formula  theory  remark  energy at the step's foot relative to the terrace [eV]
isolated Rh adatom at the A-type step (square microfacet) of Ag(111)  DFT (PBEsol)  the adatom is metastable, as it's lower once it enters or rearranges the surface  -1.103
isolated Fe adatom at the A-type step (square microfacet) of Zn(0001)  r2SCAN+rVV10  the adatom is metastable, as it's lower once it enters or rearranges the surface; probably depends on the cell's size  -0.901
single Cu atom adsorbed at a close-packed step of Pt(100)  DFT (PBEsol)  -  -0.133
single Hf atom adsorbed at a close-packed step of Ta(110)  r2SCAN+rVV10  the program warned about an electronic state; the slab's magnetism may be an artefact  -1.254